Computed values

BO adsorbate on Ir(111) / optB88-vdW//rev-vdW-DF2 (remark: the same calculation in rev-vdW-DF2 missed its lab check) / formation energy referenced to gas-phase BH$_3$, H$_2$O and H$_2$: -2.05 eV
*CH$_3$CH(CH$_3$)CH(CH$_3$)CH$_3$ → *CH$_3$CH(CH$_3$)C(CH$_3$)CH$_3$ + *H on RuAl(100) (Al-terminated) / optB88-vdW//rev-vdW-DF2 (remark: the same calculation in rev-vdW-DF2 missed its lab check) / forward activation barrier from the adsorbed reactant: 1.80 eV / TS energy vs. gas-phase reactant: 1.19 eV
bare Co(0001) surface, reaction MoO2Cl2 → MoOCl2* + O* at a full inhibitor layer of aniline (bound by aniline → C6H6N* + ½ H2; 2.0 per nm²), less one molecule per cell,, 10 Pa gas pressure, 1.47 nm² cell / transition-state theory on rev-vdW-DF2//r²SCAN+rVV10 (remark: not checked against measurements; no saddle was found; the inhibitors move aside, over an unknown barrier; the product can fall back, so it assumes a further step that takes 1 s; the products lie above the transition state; with estimated vibrations) / log10 of net reaction events per site per second at 250 °C, disregarding competing reactions: -6.8 / log10 of net reaction events per site per second at 400 °C, disregarding competing reactions: -5.3 / log10 of net reaction events per site per second at 550 °C, disregarding competing reactions: -4.3
alpha-quartz silica, hafnium-hydrogen pair (Hf$_{\mathrm{Si}}$–H$_{\mathrm{i}}$), charge -1, C1 symmetry, atom: the defect's H, with 1 Si, 1 Hf and 1 O as neighbours / r2SCAN / on-site force constant along the stiffest axis (all other atoms fixed): 9.96 eV/Å² / on-site force constant along the intermediate principal axis (all other atoms fixed): 6.65 eV/Å² / self-force constant along the softest principal axis with the rest of the lattice frozen: 3.56 eV/Å² / H − D isotopic difference in harmonic zero-point vibrational energy (ZPVE): 71 meV
dissociation of adsorbed NHN into adsorbed NH and N on Rh(211) / harmonic transition-state theory on rev-vdW-DF2 (remark: this method missed its lab check on barriers) / log10 k$_f$(200 °C) in s⁻¹: 8.4 / log10 k$_f$(300 °C) in s⁻¹: 9.2 / log10 k$_f$(400 °C) in s⁻¹: 9.8 / log10 k$_b$ (s⁻¹ per site, unit coverages) at 300 °C: 0.8
molybdenum in Im-3m, cubic, vacancy-mediated iron diffusion, substitutional on the Mo site, paired with V_Mo / PBEsol on r²SCAN geometries (remark: not checked against measurements) / E$_m$ (3D): 1.06 eV / maximum saddle-point energy of the dopant-moving jumps, with the lowest dopant–vacancy pair as zero: 0.80 eV / E$_b$(solute–vacancy), with E$_b$ > 0 for attraction: 0.05 eV
mono-H-terminated Si(100)-(2×1) (one H bonded to each dimer atom), etch step (*Si)2(*SiH)SiH + H2O(g) → (*Si)(*SiH)SiH(OH) + *SiH (H2O breaking the Si-Si back bond), simulation cell with a 1.18 nm² cross-section parallel to the surface / transition-state theory on r²SCAN+rVV10 (remark: this method missed its lab check on barriers) / base-10 logarithm of the forward rate per unoccupied site in s⁻¹, from the gas at 1 Torr, 25 °C: -19.4 / base-10 logarithm of the forward rate per unoccupied site in s⁻¹, from the gas at 1 Torr, 250 °C: -10.1 / base-10 logarithm of the forward rate per unoccupied site in s⁻¹, from the gas at 1 Torr, 600 °C: -5.0 / log10(k/s⁻¹) from the adsorbed state at 25 °C: -13.9 / log10(k/s⁻¹) from the adsorbed state at 250 °C: -3.3
dissociative electron attachment to gas-phase RhH(PF$_3$) yielding Rh(PF$_3$)⁻ + H / PBE0-D3(BJ)//ωB97X-D3(BJ) (remark: not checked against measurements) / thermodynamic energy threshold E$_{thr}$ at 0 K: 1.38 eV